{"compound": "isolated Pt atom on suspended single-layer h-BN containing a hexavacancy whose 6 edge atoms are each passivated by one H", "method": "RPBE on r2SCAN+rVV10 geometries", "remark": "the same calculation in r2SCAN+rVV10 missed its lab check; the highest hop lies on one face, not in the crossing", "E_TS − E_free atom for penetration through the sheet [eV]": -0.75, "energy at the top of the pass-through path measured from the adatom state on the pristine monolayer [eV]": 0.27}
{"compound": "reaction Ru(cymene)* + O* → Ru* + cyclo[C(CH(CH3)2)CHCHC(CH3)(O)CHCH]* on Ru(10-11)", "system": "cymene: p-cymene", "method": "rev-vdW-DF2", "remark": "this method puts whole depositions too far uphill", "ΔE_r (each adsorbed species calculated separately) [eV]": 0.87}
{"compound": "dissociative electron ionisation of isolated La(OH) (products: La, OH⁺, 2 e⁻)", "method": "CCSD(T)//ωB97X-D3(BJ)", "remark": "not checked against measurements; spin-contaminated; an atom's spin-orbit lowering may be too small", "0 K thermochemical threshold energy [eV]": 18.36}
{"compound": "reaction Ga(OH)₂(H₂O)-OGa(OH)₂(H₂O) + CH3COOH (aq, Ga-O cleavage, Ga₂O₃ cluster model)", "system": "3 additional explicit water molecules, 1 M etchant, pathway in which the metal first binds the incoming group", "method": "PBE0-D3(BJ)/SMD//B3LYP-D4", "remark": "this method missed its lab check; includes the metal's uptake of water; the metal may hold too few waters; forms with a further bridge, which can be much lower, were left out", "G_rel of the reactant complex (RC) at 25 °C, with the infinitely separated reactants set to zero [kJ mol⁻¹]": -2.8, "Gibbs free energy of the first transition state (Ga-O bond formation and H transfer) relative to the separated reactants at 25 °C [kJ mol⁻¹]": 1.6, "relative free energy of the pre-cleavage intermediate carrying a new non-aqua ligand on the metal (25 °C, sum of isolated reactants set to zero) [kJ mol⁻¹]": -24.0, "ΔG(isolated reactants → transition state 2) for cleavage of the Ga–O bond at 25 °C [kJ mol⁻¹]": 15.7, "ΔG_PC relative to isolated reactants (T = 25 °C) [kJ mol⁻¹]": -5.1}
{"compound": "reaction Mo(acac)* + H* → Mo* + Hacac* on Mo(321)", "system": "Hacac: acetylacetone (enol), acac: acetylacetonate", "method": "r2SCAN+rVV10//rev-vdW-DF2", "remark": "this method puts whole depositions too far uphill", "ΔE_r (each adsorbed species calculated separately) [eV]": 1.42}
{"compound": "fluorine-on-oxygen substitutional defect in amorphous indium-gallium-zinc oxide (In:Ga:Zn molar ratio of 1:1:4)", "system": "fourfold oxygen site, Zn–O bonds of 1.99, 2.03, 2.04 and 2.09 Å before substitution, ε_F at the CBM, ½F₂ and ½O₂ as references", "method": "HSE06 (relaxed in HSE06)", "remark": "a learned potential made the glass; not checked against measurements; one site in one model", "defect formation energy E^f[X^q] for q = +1 [eV]": -0.83, "defect formation energy E^f[X^q] for q = -1 [eV]": 0.53}
{"compound": "InGaZnO₄ (amorphous)", "system": "Ga atom (with a share of the trapped electrons; neighbours O at 1.86, 1.89 and 1.91 Å; nearest metal Ga at 2.53 Å; 1.38 Å from the defect) at an O vacancy (charge 0; the missing O was bonded to 2 Ga and 1 Zn; nearest metals Ga at 1.4 Å, Ga at 1.5 Å, Zn at 2.8 Å, In at 2.9 Å and In at 3.4 Å)", "method": "r2SCAN ΔSCF", "remark": "not checked against measurements; a learned potential made the glass; includes a lasting rearrangement of the glass", "core-electron binding energy shift ΔCEBE of Ga 2p from the Ga mean in the defect-free film [eV]": -0.54}
{"compound": "gaseous W(C2H4)(CO)4", "system": "name: tetracarbonyl(ethylene)tungsten", "method": "ωB97M-V without VV10//ωB97X-D3(BJ)", "magnitude of the dipole moment [D]": 3.62}
{"compound": "B segregated interstitially to the Σ9 (114)[1-10] STGB in bcc W", "system": "34-site bicrystal (narrowest width 4.5 Å, GBs 13 Å apart) with one B per 0.21 nm² of GB, stretched normal to the GB plane at 0 K with the lateral cell vectors frozen", "method": "r²SCAN", "mean lateral stress (at the highest normal stress, tension positive) [GPa]": 26.6, "shear stress on the boundary plane (at the highest normal stress) [GPa]": 0.0}
{"compound": "amorphous SiO₂ with 4.1 OH per 100 Å² of surface", "system": "tetrakis(dimethylamido)hafnium adsorbed on a full inhibitor layer of tris(dimethylamino)(methyl)silane (bound by SiMe(NMe2)3 + H* → SiC5H15N2* + C2H7N; 1.4 per nm²), slab cell with a surface area of 1.45 nm²", "method": "ωB97M-V//r2SCAN+rVV10", "remark": "not checked against measurements; one patch of a glass that a learned potential made; the slab has a lower form", "adsorption energy of the intact molecule, negative when bound [eV]": -1.05}
{"compound": "the aqueous cleavage of the Si-Si bond of SiH(SiH3)2-SiH3 (a cluster model of silicon) by NH3", "system": "3 further explicit waters, etchant at 1 mol/L, direct path with no adduct", "method": "DLPNO-CCSD(T)/CBS//B3LYP-D4 plus ωB97M-V/SMD solvation", "remark": "this method missed its lab check", "activation free energy at 25 °C (largest rise from the reactants or any earlier minimum) [kJ mol⁻¹]": 158.2, "common logarithm of the transition-state theory (TST) rate per bond per second in 1 molar etchant at 25 °C": -14.9}
{"compound": "Heusler PbPd₂Y", "space_group": "Fm-3m, cubic", "system": "geometry optimized at the r²SCAN level", "method": "r2SCAN + SOC + Boltzmann transport with a constant mean free path", "remark": "not checked against measurements; the lattice has imaginary phonons at 295 K in one or more functionals", "Δρ_⊥/ρ_0 (orbital, averaged over three axes, Bλ = 100 T·nm) [%]": 1.4, "Δρ_⊥/ρ_0 (orbital, averaged over three axes, Bλ = 1000 T·nm) [%]": 43, "orbital LMR at B × MFP = 100 T nm (mean of three axes) [%]": 1.2, "orbital LMR at B × MFP = 1000 T nm (mean of three axes) [%]": 28}
{"compound": "InPd₂Y₂", "space_group": "P4/mbm, tetragonal", "system": "geometry optimized at the r²SCAN level", "method": "LAK", "ballistic conductance per unit area across the (001) plane [×10¹⁵ S/m²]": 0.398, "ballistic conductance per unit area across the (100) plane [×10¹⁵ S/m²]": 0.301, "ballistic conductance per unit area across the (110) plane [×10¹⁵ S/m²]": 0.300, "ballistic conductance per unit area across the (101) plane [×10¹⁵ S/m²]": 0.403, "ballistic conductance per unit area across the (111) plane [×10¹⁵ S/m²]": 0.400}
{"compound": "3R-molybdenum disulfide", "space_group": "R3m, rhombohedral", "system": "sulfur-site germanium, substitutional 3a site bonded to 3 Mo, mean bond length at the site 2.40 Å, atoms exchanged with the pure elemental phases", "method": "HSE06", "remark": "not converged with the cell's size; not checked against measurements", "formation energy at the VBM for charge state 0 [eV]": 3.31}
{"compound": "amorphous In-Ga oxide (In:Ga = 1:5)", "system": "In atom (bonded to 5 O and 1 H; to 6 O without the defect; 2.01 Å from the defect) at an O vacancy holding two H (charge 0; as two H on metals; the missing O was bonded to 1 In and 3 Ga; nearest metals Ga at 2.1 Å, Ga at 2.1 Å, In at 2.3 Å, Ga at 2.8 Å and In at 3.5 Å)", "method": "LAK on r2SCAN geometries", "remark": "such values missed their lab check, which had only other elements; a learned potential made the glass", "¹¹⁵In quadrupole coupling C_Q (eQV_zz/h) [MHz]": -139}
{"compound": "formation of Ni(PF₃)₃* and PF₃* from Ni(PF₃)₄* on the Ni/Si-terminated (111) facet of NiSi already carrying 13.0 Si adatoms per nm²", "system": "lateral cell area: 1.54 nm²", "method": "harmonic transition-state theory on RPBE//rev-vdW-DF2", "remark": "the surface itself rearranges; the search may have missed a lower arrangement of the layer", "lg(k_rev/s⁻¹) at 300 °C, site-normalised, unit coverages": 5.3, "log10 of the reaction probability per incident gas molecule at 300 °C": -17.1}